Computed values

transition-state theory on HSE06-D3(BJ)//r²SCAN+rVV10 with a ωB97M-V cluster correction gives the reaction O-SnCl3* + H2O → O-SnCl2(OH)* + HCl (co-reactant's ligand exchange; following O-H* + SnCl4 → O-SnCl3* + HCl; the grafted Sn is bonded to one O of the surface) on α-cristobalite SiO2(101) with 4.9 single silanols per nm² (1.63 nm² cell) (remark: r2SCAN+rVV10 missed its lab check on barriers; the products lie above the transition state) a log10 of the pseudo-first-order rate constant (s⁻¹) for reaction of a free site with the gas at 1 Torr and 200 °C of 1.0, a log10 of the pseudo-first-order rate constant (s⁻¹) for reaction of a free site with the gas at 1 Torr and 300 °C of 1.1, a log10 of the pseudo-first-order rate constant (s⁻¹) for reaction of a free site with the gas at 1 Torr and 400 °C of 1.2, a log10(k/s⁻¹) from the adsorbed state at 100 °C of -0.8, a log10(k/s⁻¹) from the adsorbed state at 200 °C of 1.9 and a log10(k/s⁻¹) from the adsorbed state at 300 °C of 3.7.